{"compound": "gaseous GaCl2(OSiH3)", "system": "name: dichloro(siloxo)gallium", "method": "ωB97M-V//ωB97X-D3(BJ)", "oxygen 2p content of the orbital vacated by vertical electron removal [%]": 49, "hydrogen 1s content of the orbital vacated by vertical electron removal [%]": 35, "silicon 3p content of the orbital vacated by vertical electron removal [%]": 8, "chlorine 3p content of the orbital vacated by vertical electron removal [%]": 5, "rms radius of the orbital vacated by ionization without geometry relaxation [Å]": 1.8}
{"compound": "OSG (SiCOH) with one methyl group per three Si atoms (modeled as Si30C10O55H30)", "system": "one He atom, at the bottleneck found in one amorphous cell, encircled by 13 Si and 13 O atoms, centered 1.6 Å from the closest unperturbed network atom, He and H making the closest contact at 2.15 Å", "method": "PBE0-D3(BJ) on r2SCAN+rVV10 geometries", "remark": "not checked against measurements; the glass is a bond-switching model", "ETS − E_gas for permeation (TS: highest point of the easiest path through the glass, gas: free-gas reference state) [eV]": 0.15, "percolation barrier for diffusion through the glass, measured from the deepest site [eV]": 0.19}
{"compound": "Si2N2O", "space_group": "Cmc21", "system": "Al on Si's site next to a vacancy of N, charge -1, spin 1/2, about C1 symmetry, nucleus: N with 3 Si at 1.70 to 1.74 Å, 1.74 Å from the atom with the most spin", "method": "r2SCAN on HSE06 geometries", "CQ(¹⁴N) [MHz]": -2.06, "integrated spin magnetization in the atom's Voronoi volume [electrons]": 0.049}
{"compound": "an interstitial O2 molecule in amorphous In-Ga-Zn oxide (In:Ga:Zn = 1:1:4)", "system": "at a site beside a void where it rests at charge 0 as a triplet O2 molecule, with O bonded to Zn at 2.44 Å, and O bonded to no metal", "method": "HISS", "remark": "a learned potential made the glass; not checked against measurements, and a related check on crystals missed; one site in one model", "(0/-2) thermodynamic transition level below the conduction band edge [eV]": 1.20, "(0/-1) thermodynamic transition level below the conduction band edge [eV]": 1.56, "(-1/-2) thermodynamic transition level below the conduction band edge [eV]": 0.84}
{"compound": "a-Al2O3 with a surface OH coverage of 7.2 per nm²", "system": "reaction [C5H5N]* + MoO2Cl2 → [C5H5N]·MoO2Cl2 at a full inhibitor layer of pyridine (bound by pyridine → pyridine*; 0.9 per nm²), in-plane cell area 1.11 nm², pressure of the gas 10 Pa", "method": "transition-state theory on r2SCAN+rVV10", "remark": "not checked against measurements; one patch of a glass that a learned potential made; the slab has a lower form; with estimated vibrations", "log10 of the net rate per site in s⁻¹ at 250 °C, ignoring competing reactions": -3.8, "log10 of the net rate per site in s⁻¹ at 400 °C, ignoring competing reactions": -1.0, "log10 of the net rate per site in s⁻¹ at 550 °C, ignoring competing reactions": -0.7}
{"compound": "CH3-terminated amorphous SiO2 (4.1 Si-CH3 nm⁻²)", "system": "O atom (in a molecule with no bond to the surface; bonded to H and S; donating an H bond to O) of intact adsorbed MeSO3H, at a coverage of 0.69/nm²", "method": "HSE06 ΔSCF on r2SCAN+rVV10 geometries", "remark": "not checked against measurements; one small patch, and a learned potential made the glass", "core-level O 1s binding-energy shift (relative to O bonded to H and S in gaseous MeSO3H) [eV]": -2.02}
{"compound": "beta-Ga2O3", "system": "Ga-site vacancy, Ga sublattice position coordinated by 4 O atoms, mean separation 1.84 Å, total spin magnetization 2 μB (charge state -1), 1 μB (charge state -2), metastable state of the -1 defect", "method": "r2SCAN meta-GGA", "remark": "one charge is never the lowest (negative U); this method missed its lab check", "(-1/-2) thermodynamic transition level above the valence band edge [eV]": 0.79, "(-1/-2) thermodynamic transition level below the conduction band edge [eV]": 2.23}
{"compound": "gaseous AlBr2Cl", "system": "10 Pa in N2 diluent (100 Pa)", "method": "unimolecular rate theory on CCSD(T)//PBE0-D3(BJ)", "remark": "the same calculation in ωB97M-V missed its lab check on main-group rates", "log10 of the upper-bound overall first-order rate of one-step unimolecular decomposition in s⁻¹ at 100 °C": -43.1, "log10 of the upper-bound overall first-order rate of one-step unimolecular decomposition in s⁻¹ at 200 °C": -31.3, "log10 of the upper-bound overall first-order rate of one-step unimolecular decomposition in s⁻¹ at 300 °C": -23.7, "log10 of the upper-bound overall first-order rate of one-step unimolecular decomposition in s⁻¹ at 400 °C": -18.4}
{"compound": "gaseous TiBr3I", "method": "ωB97X-D3(BJ)", "μ [D]": 0.38}
{"compound": "isolated neutral Br–Bi diatomic system", "system": "head-on impact, CM-frame energies, lowest electronic state obtained", "method": "scalar-relativistic CCSD(T)", "remark": "not checked against measurements", "minimum approach distance at an energy of 300 eV [Å]": 0.972, "minimum approach distance at an energy of 1000 eV [Å]": 0.720, "minimum approach distance at an energy of 3000 eV [Å]": 0.522}
{"compound": "GaN(0001) slab with its topmost Ga atoms present as 75% Ga–OH and 25% Ga–H2O", "system": "band of the scissor of OH2 bonded to Ga (the lower in wavenumber of 2 such; 2 modes per cell), cell area 1.0 nm²", "method": "r2SCAN+rVV10", "remark": "the slab has an unscreened polarization field", "ν̃_harm of the band's lowest-wavenumber component [cm-1]": 1522, "highest harmonic frequency in the band [cm-1]": 1541}
{"compound": "C2H2(ads) → CHC(ads) + H(ads) on the Ru(0001) surface", "method": "harmonic transition-state theory on RPBE//rev-vdW-DF2", "decadic logarithm of the forward rate coefficient in s⁻¹ at 200 °C": 6.6, "decadic logarithm of the forward rate coefficient in s⁻¹ at 300 °C": 7.8, "decadic logarithm of the forward rate coefficient in s⁻¹ at 400 °C": 8.7, "log10 kb (s⁻¹ per site, unit coverages) at 300 °C": 6.9, "log10 γ at 300 °C, γ = reaction probability per gas-surface collision": 0.0}
{"compound": "Σ29 (423)[11-2] symmetric tilt grain boundary in L12 Al3Sc", "method": "r2SCAN meta-GGA", "shortest Al–Al interatomic distance [Å]": 2.59, "d_min(Al-Sc) [Å]": 2.70, "shortest Sc–Sc interatomic distance [Å]": 3.61}
{"compound": "a shorted capacitor of polar (Pca21) Hf0.5Zr0.5O2 (111) between Pd(111) electrodes", "system": "6 cation planes thick, ordered alloy, fcc Pd strained to fit the film, abrupt single-domain model, polarization counted from cubic fluorite", "method": "PBEsol with a finer k-mesh on r2SCAN+rVV10 geometries", "remark": "the same calculation in HSE06 missed its lab check", "conduction-band offset from the electrode Fermi level (P away from the interface) [eV]": 2.08, "Φn (P pointing toward the interface) [eV]": 1.93, "p-type Schottky barrier with polarisation pointing away from the interface [eV]": 1.94, "EF − EV at the interface that the polarisation points towards [eV]": 2.09}
{"compound": "Si(100)-(2×1) with two H per dimer, one on each dimer atom", "system": "Mo(C6H6)2 adsorbed, 1.18 nm² supercell", "method": "transition-state theory on HSE06-D3(BJ)//r2SCAN+rVV10", "remark": "not checked against measurements; a structure isn't fully relaxed", "Arrhenius activation energy of molecular desorption at 250 °C [eV]": 0.60, "log10(k_des/s⁻¹) for molecular desorption at 150 °C": 9.2, "log10(k_des/s⁻¹) for molecular desorption at 250 °C": 10.5, "log10(k_des/s⁻¹) for molecular desorption at 350 °C": 11.5, "log10(k_des/s⁻¹) for molecular desorption at 450 °C": 12.1}
{"compound": "acetylacetone (enol) adsorbed on Si0.5Ge0.5(100)-(2×1), with one Cl on each dimer atom", "system": "non-dissociative adsorption, θ = 0.82 nm⁻²", "method": "r2SCAN+rVV10", "remark": "one random arrangement of the alloy", "shortest adsorbate-surface C(ads)···Cl(surf) contact (non-bonded) [Å]": 3.19}
{"compound": "hexagonal La2O3", "system": "Cr incorporated on the La sublattice, lowest-energy configuration for each charge state", "method": "r2SCAN meta-GGA", "remark": "not checked against measurements", "(0/-1) thermodynamic transition level above the valence band edge [eV]": 2.52, "shift per unit pressure of the (0/-1) defect level measured from the valence band edge, ET − EV [meV/GPa]": 3, "rate of change with pressure of EC − ET for the (0/-1) level [meV/GPa]": -1}
{"compound": "In-doped tetragonal (P42/nmc) ZrO2 with In on 6.25% of cation sites and compensating vacancies on 1.56% of O sites", "system": "unstressed, disorder represented by a single Zr30In2O63 quasirandom cell", "method": "DFT (PBEsol)", "remark": "the same calculation in r2SCAN+rVV10 missed its lab check", "direction-averaged clamped-strain static permittivity": 50.3, "smallest principal static relative permittivity, strain-clamped": 20.7, "middle eigenvalue of the static dielectric tensor at fixed strain": 62.8, "ε_max^S (static, largest principal value)": 67.3}
{"compound": "aqueous cleavage of the Si-O bond of Si(CH3)(OCH3)(CH2OC(O)(C(CH3)(=CH2)))-OCH3 by OH⁻", "system": "3 additional explicit water molecules, 1 M etchant, associative mechanism", "method": "ωB97M-V/C-PCM//B3LYP-D4", "remark": "this method missed its lab check; the change with temperature is unreliable", "decadic logarithm of the Eyring–Polanyi rate per bond in s⁻¹ at 80 °C with etchant at 1 mol dm⁻³": 2.9}
{"compound": "H* on Mo(110) with 14.3 pre-adsorbed O* per nm²", "system": "surface cell area 1.12 nm²", "method": "RPBE//rev-vdW-DF2", "remark": "the same calculation in rev-vdW-DF2 missed its lab check on clean surfaces; the layer rearranges into a higher form than its reference, and a lower one may exist; an adsorbed atom has sunk below the surface; the search may have missed a lower arrangement of the layer", "E_f [reference species: H2(g)] [eV]": 1.52, "coverage-induced change in adsorption energy from the clean surface (positive if weaker) [eV]": 2.10}
{"compound": "amorphous gallium-zinc oxide (1:5 Ga:Zn)", "system": "O atom (bonded to 1 Ga and 2 Zn; 3.53 Å from the defect) at an O vacancy (charge +2; the missing O was bonded to 1 Ga and 3 Zn; nearest metals Zn at 2.1 Å, Zn at 2.2 Å, Zn at 2.3 Å, Ga at 2.4 Å and Zn at 3.5 Å)", "method": "r2SCAN meta-GGA", "remark": "not checked against measurements; a learned potential made the glass; includes a lasting rearrangement of the glass; without the cell's charged background, about 0.2 eV higher per unit of positive charge; with the core hole its sign may differ", "initial-state O 1s core-level binding energy shift relative to the O average in the defect-free film [eV]": -0.39, "initial-state O 1s core-level shift (CLS) from the same atom's binding energy in the pristine structure [eV]": 0.10}
{"compound": "organosilicate glass (SiCOH) with 25% of the bridging O atoms replaced by CH2 (Si32C16O48H32 supercell)", "system": "reaction Si-C + NH3 → Si-NH2 + H-C of one molecule with one Si-C bond, product state for one representative 1.87 Å Si–C bond, attacked Si initially coordinated by 2 O and 2 C, leaving C by 2 H and 2 Si at 109°, 110° and 111° to that bond", "method": "r2SCAN+rVV10", "remark": "the glass is a bond-switching model", "atoms-in-molecules (AIM) charge on the Si undergoing attack [e]": 3.11, "atoms-in-molecules (AIM) net charge of the leaving carbon [e]": -0.72, "Bader charge on the N atom of the molecule [e]": -1.67, "atoms-in-molecules (AIM) net charge of the transferred hydrogen [e]": 0.04}
{"compound": "isolated neutral Li–Xe diatomic system", "system": "lowest-lying state found, measured from the free-atom dissociation limit", "method": "scalar-relativistic LDA", "remark": "not checked against measurements", "pair potential V(r) at r = 0.1 Å [eV]": 10752.8, "pair potential V(r) at r = 0.125 Å [eV]": 7441.1, "pair potential V(r) at r = 0.15 Å [eV]": 5444.8, "pair potential V(r) at r = 0.2 Å [eV]": 3230.4, "pair potential V(r) at r = 0.25 Å [eV]": 2050.9, "pair potential V(r) at r = 0.3 Å [eV]": 1362.6}
{"compound": "Al3O3N (amorphous)", "system": "reaction Al-O + H2O → Al-OH + H-O of one molecule with one Al-O bond, 3 typical bonds, averaged", "method": "r2SCAN on r2SCAN+rVV10 geometries", "remark": "the same calculation in r2SCAN+rVV10 missed its lab check on reaction energies; a learned potential made the glass; the search is unsure in glasses with a metal; many such bonds gave no path; at some sites the attacked bond doesn't fully break; at some sites it includes a lasting rearrangement of the glass", "reaction energy relative to the gas-phase molecule and the pristine glass (negative = exothermic) [eV]": 1.03}